Calculated properties

We ran PBEsol+DMFT on a neutral vanadium-site vacancy (v_V) (site 3 of 3) in KV5S8 (C2/m) (28-atom simulation cell) and found that its maximum PM-phase persistent d-shell moment is 1.464 μB and its largest unscreened (instantaneous) d-shell local moment is 2.207 μB.